Computed values

Q: What does DFT-r2SCAN give for ZrTiO4 (space group Pmn2_1)?
A: The E_form is -3.38 eV per atom.
As measured, ZrTiO4 (Pbcn) has a formation enthalpy of -2024.1 kJ/mol (298 K).

Q: What does DFT-HSE06 give for AlBAs2 (space group R3m)?
A: The theoretical minimum direct band gap is 1.195 eV.

Task: estimate the HSE06@PBE result for HfSiO4 (space group I4_1/amd).
Answer: theoretical maximum gap around the Fermi energy 7.321 eV and theoretical HOMO-LUMO gap 7.321 eV
As measured, HfSiO4 (amorphous) has a band gap of 6.0 eV.

Task: estimate the WC result for a WMoGe2Si2(100) slab (space group C2/m) (12.0 Å film).
Answer: average DOS within approximately ±0.2 eV of the Fermi level 0.554 states/eV per atom

Q: What does PBE0@PBE give for an InGa2As3(100) slab (space group Imm2) (4.1 Å film)?
A: The EA is 3.02 eV.

Task: estimate the HSE06@PBE result for a free-standing 2D crystal of 3R-MoSe2 (space group R3m) (3 layers) (remark: doubtful).
Answer: VBM depth below vacuum 4.98 eV

Q: What does r²SCAN+rVV10 give for a free-standing 2D crystal of VPBr (space group P6_3mc) (1 layer) (remark: doubtful)?
A: The work function Φ is 5.43 eV.

Task: estimate the DFT-PBEsol result for Mg2Zn3CdO6 (space group Cm).
Answer: bulk modulus B_0 127 GPa

Q: What does DFT-PBEsol give for Ag2CuSn (space group P21/m)?
A: The minimum distance between any two atoms is 2.702 Å.

Q: What does WC give for Ca2Mg3In (space group R-3m)?
A: The average DOS within approximately ±0.4 eV of the Fermi level is 0.604 states/eV per atom.

Task: estimate the GFN1-xTB (tight binding) result for B4AsN3 (space group P-43m).
Answer: speed of sound (shear waves, polycrystal) 7.106 km/s and Θ_D (elastic) 1180 K

Q: What does DFT-PBEsol give for a PdNiGe2(100) slab (space group Pmn2_1) (7.0 Å film)?
A: The work function Φ is 4.55 eV.